formula	symmetry	theory	remark	volume per atom [A^3/atom]
AlTeF	No. 2	vdW-DF2	-	25.2
VTi5Al2	R-3m	r2SCAN	doubtful	16.4